Computed values

## CdMg2Se2Te (Cm, #8), substitutional Hg impurity at the Cd site, 1/6 substitution
LDA results
remark: doubtful: it includes the strain energy of another functional's geometry
substitutional energy: 0.58 eV